RPBE ΔSCF on r²SCAN+rVV10 geometries run on clean (110) surface of RuAl, Cl atom (in Cl4W; bonded to W, and to 2 Ru of the surface) of reacted WCl6 (split into Cl4W (on Al and Ru) and 2 × Cl (on Al and Ru)), θ = 1.00 nm⁻² (remark: its lab check passed, but had no case like this; other products may be lower) finished: core-level Cl 2p3/2 binding energy (from the Fermi level, calibrated to one measured line) = 198.64 eV
HSE06 ΔSCF on r²SCAN+rVV10 geometries run on clean monoclinic ZrO₂(1̄11) surface, Cl atom (in Cl2HSi; bonded to Si, and to Zr of the surface; one of 2 alike) of reacted SiHCl3 (split into Cl2HSi (on O and Zr) and Cl (on Zr)), θ = 0.75 nm⁻² (remark: its lab check passed, but had no case like this; other products may be lower) finished: core-level Cl 2p3/2 binding energy (from the vacuum level of the adsorbate-free surface, calibrated to one measured line) = 205.59 eV
r²SCAN ΔSCF on r²SCAN+rVV10 geometries run on clean (110) surface of NiAl, Cl atom (bonded to Mo, and to Al of the surface; one of 4 alike) of intact adsorbed MoCl5, θ = 1.08 nm⁻² (remark: its lab check passed, but had no case like this; may be in another magnetic state) finished: core-level Cl 2p3/2 binding energy (from the Fermi level, calibrated to one measured line) = 197.75 eV
PBEsol ΔSCF on r²SCAN+rVV10 geometries run on bare a-Al₂O₃, Cl atom (in Cl3Hf; bonded to Hf; Cl-Hf 2.35 Å) of reacted HfCl4 (split into Cl3Hf (on Al and O) and Cl (on Al)), θ = 0.90 nm⁻² (remark: its lab check passed, but had no case like this; one small patch, and a learned potential made the glass; other products may be lower) finished: core-level Cl 2p3/2 binding energy (from the vacuum level of the adsorbate-free surface, calibrated to one measured line) = 204.98 eV
HSE06 ΔSCF on r²SCAN+rVV10 geometries run on hydroxylated monoclinic HfO2(-111), with 2.3 terminal OH and 2.3 bridging OH per nm², Cl atom (bonded to Hf; one of 2 alike) of intact adsorbed HfCl4, coverage 0.76 per nm² (remark: its lab check passed, but had no case like this; partly dissociated, with a bond stretched by over 18%; at best metastable, as a reacted form is lower; a bond of the surface opens) finished: core-level Cl 2p3/2 binding energy (from the vacuum level of the adsorbate-free surface, calibrated to one measured line) = 203.20 eV
HSE06 ΔSCF on r²SCAN+rVV10 geometries run on bare Si(100), with buckled dimers (p(2×2)), Cl atom (bonded to Zr, and to Si of the surface; one of 2 alike) of intact adsorbed ZrCl4, coverage 0.85 per nm² (remark: its lab check passed, but had no case like this; partly dissociated, with a bond stretched by over 18%; at best metastable, as a reacted form is lower) finished: core-level Cl 2p3/2 binding energy (from the vacuum level of the adsorbate-free surface, calibrated to one measured line) = 204.77 eV
r²SCAN ΔSCF on r²SCAN+rVV10 geometries run on chlorinated rutile TiO2(110), with 2.6 terminal Cl and 2.6 bridging Cl per nm², surface Cl atom (bonded to Ti; level with the surface's top heavy atom; one of 3 alike) (remark: its lab check passed, but had no case like this) finished: core-level Cl 2p3/2 binding energy (from the vacuum level, calibrated to one measured line) = 204.16 eV
PBEsol ΔSCF on HSE06 geometries run on amorphous Al₂O₃ on an amorphous InGa₃Zn₂O₈ substrate, added Cl atom (bonded to 1 Zn at 2.36 Å, 1 Al at 2.52 Å and 1 Ga at 2.52 Å; 0.8 Å into the amorphous InGa3Zn2O8 from the interface) at an O vacancy with added Cl (charge +1; 0.8 Å into the amorphous InGa3Zn2O8 from the interface) in a stack (remark: atoms' shifts narrowly missed their lab check; one small model of the interface) finished: core-level Cl 2p3/2 binding energy (from the valence band maximum of amorphous InGa3Zn2O8, calibrated to one measured line) = 198.09 eV
RPBE ΔSCF on r²SCAN+rVV10 geometries run on Ru(0001) (clean surface), Cl atom (in Cl3MoO; bonded to Mo, and to 2 Ru of the surface; one of 2 alike) of the adsorbed product of the step MoOCl4 → MoOCl3* + Cl*, θ = 0.99 nm⁻² (remark: its lab check passed, but had no case like this; the product may have lower forms) finished: core-level Cl 2p3/2 binding energy (from the Fermi level, calibrated to one measured line) = 198.71 eV
r²SCAN ΔSCF on r²SCAN+rVV10 geometries run on Pd(111) (clean surface), Cl atom (in ClMoO2; bonded to Mo, and to Pd of the surface) of the adsorbed product of the step MoO2Cl2 → MoO2Cl* + Cl*, θ = 0.95 nm⁻² (remark: its lab check passed, but had no case like this; the product may have lower forms) finished: core-level Cl 2p3/2 binding energy (from the Fermi level, calibrated to one measured line) = 198.43 eV
PBEsol ΔSCF on r²SCAN+rVV10 geometries run on Si0.5Ge0.5(100)-(2×1), with one H on each dimer atom, Cl atom (bonded to Ge of the surface) of reacted Cl2 (split into Cl (on Ge) and Cl (on Si)), coverage 0.82 per nm² (remark: one random arrangement of the alloy; other products may be lower) finished: core-level Cl 2p3/2 binding energy (from the vacuum level of the adsorbate-free surface, calibrated to one measured line) = 203.27 eV
PBEsol ΔSCF on r²SCAN+rVV10 geometries run on Rh(111) (clean surface), Cl atom (bonded to 3 Rh of the surface; one of 2 alike) of the adsorbed product of the step MoO2Cl* → MoO2* + Cl* (earlier: MoO2Cl2 dissociates at its bond to Cl), θ = 1.01 nm⁻² (remark: its lab check passed, but had no case like this; the product may have lower forms) finished: core-level Cl 2p3/2 binding energy (from the Fermi level, calibrated to one measured line) = 198.68 eV
PBEsol ΔSCF on r²SCAN+rVV10 geometries run on SiO₂ (amorphous, 4.1 surface OH per nm²), Cl atom (in Cl2Ta; bonded to Ta; accepting an H bond from O) of the adsorbed product of the step O-H* + (O)2TaCl3* → (O)3TaCl2* + HCl (earlier: TaCl5 binds at O-H and loses Cl as HCl, then the grafted group loses Cl as HCl to another O-H), θ = 0.69 nm⁻² (remark: its lab check passed, but had no case like this; one small patch, and a learned potential made the glass; the surface is metastable, as it has a lower form; the product may have lower forms) finished: core-level Cl 2p3/2 binding energy (from the vacuum level of the adsorbate-free surface, calibrated to one measured line) = 204.94 eV
PBEsol ΔSCF on r²SCAN+rVV10 geometries run on β-Si₃N₄ (0001) facet functionalized with NH₂ at 6.0/nm² and NH at 6.0/nm², Cl atom (in Cl3H2NTa; bonded to Ta; one of 3 alike) of the adsorbed product of the step N-TaCl4* + NH3 → N-TaCl3(NH2)* + HCl (earlier: TaCl5 binds at N-H and loses Cl as HCl), θ = 0.67 nm⁻² (remark: its lab check passed, but had no case like this; the product may have lower forms) finished: core-level Cl 2p3/2 binding energy (from the vacuum level of the adsorbate-free surface, calibrated to one measured line) = 202.51 eV
PBEsol ΔSCF on r²SCAN+rVV10 geometries run on Mo(110) (clean surface), Cl atom (bonded to 3 Mo of the surface; one of 4 alike) of reacted WCl5 (split into ClW (on Mo) and 4 × Cl (on Mo)), θ = 0.89 nm⁻² (remark: its lab check passed, but had no case like this; other products may be lower) finished: core-level Cl 2p3/2 binding energy (from the Fermi level, calibrated to one measured line) = 199.45 eV
PBEsol ΔSCF on r²SCAN+rVV10 geometries run on bare amorphous InGaZnO4, Cl atom (bonded to B, and to Ga of the surface) of intact adsorbed BCl3, coverage 0.86 per nm² (remark: its lab check passed, but had no case like this; one small patch, and a learned potential made the glass; partly dissociated, with a bond stretched by over 18%; at best metastable, as a reacted form is lower) finished: core-level Cl 2p3/2 binding energy (from the vacuum level of the adsorbate-free surface, calibrated to one measured line) = 205.17 eV